Simulation summary

GW (G₀W₀@r2SCAN) gives orthorhombic Cu₃NbTe₂S₂ (space group Cmm2) a computed least direct gap of 2.18 eV, a quasiparticle weight at valence top of 0.73, a quasiparticle weight at conduction bottom of 0.74, a computed band gap with spin-orbit coupling of 1.66 eV and a computed least direct gap with spin-orbit coupling of 2.18 eV.
HSE predicts that rhombohedral NaRa₃RuO₆ (space group R3̄c) has a computed least direct gap of 2.89 eV.
HSE gives hexagonal CrSeS (space group P6₃mc) a computed least direct gap of 0.76 eV.
HSE gives orthorhombic NaBaP₃O₉ (space group P2₁2₁2₁) a computed least direct gap of 7.46 eV and a computed band gap with spin-orbit coupling of 7.46 eV.
HSE predicts that rhombohedral Li₄HgSb₂ (space group R3̄m) has a computed least direct gap of 1.56 eV, a computed band gap with spin-orbit coupling of 0.75 eV and a computed least direct gap with spin-orbit coupling of 1.38 eV.
r2SCAN+rVV10 gives monoclinic YICl₂ (space group C2/m) a computed least direct gap of 3.90 eV and a computed band gap with spin-orbit coupling of 3.52 eV.
HSE predicts that monoclinic NaTaS₆ (space group Cc) has a computed least direct gap of 2.86 eV, a computed band gap with spin-orbit coupling of 2.76 eV and a computed least direct gap with spin-orbit coupling of 2.83 eV.
GW (G₀W₀@r2SCAN) predicts that orthorhombic TiSn₃O₈ (space group Immm) has a computed least direct gap of 4.17 eV, a quasiparticle weight at valence top of 0.75, a quasiparticle weight at conduction bottom of 0.77, a computed band gap with spin-orbit coupling of 4.17 eV and a computed least direct gap with spin-orbit coupling of 4.17 eV.
HSE predicts that Tl2VF6 (space group Immm) has a computed least direct gap of 3.20 eV and a computed band gap with spin-orbit coupling of 3.02 eV.
r2SCAN+U gives rhombohedral SrNi₂TeO₆ (space group R3) a computed least direct gap of 2.35 eV and a computed band gap with spin-orbit coupling of 2.35 eV.
HSE gives monoclinic BaLaCdTaO₆ (space group Cm) a computed least direct gap of 5.32 eV, a computed band gap with spin-orbit coupling of 5.20 eV and a computed least direct gap with spin-orbit coupling of 5.27 eV.
HSE predicts that Ba2SrBiO6 (space group R-3) has a computed least direct gap of 0.43 eV.
HSE gives CsAgTeS3 (space group P21/c) a computed least direct gap of 2.79 eV, a computed band gap with spin-orbit coupling of 2.76 eV and a computed least direct gap with spin-orbit coupling of 2.76 eV. Experimentally, CsAgTeS3 (β-KAgTeS3 type) has a band gap of 2.4 eV.
HSE gives Cs2RbTaTe4 (space group I-42m) a computed least direct gap of 2.11 eV, a computed band gap with spin-orbit coupling of 1.95 eV and a computed least direct gap with spin-orbit coupling of 1.95 eV.
HSE predicts that monoclinic CsNdCr₂O₈ (space group P2/c) (remark: 4f levels left out) has a computed least direct gap of 4.39 eV.
HSE predicts that C6H6ClCuNO3 (space group P-1) has a computed least direct gap of 3.27 eV.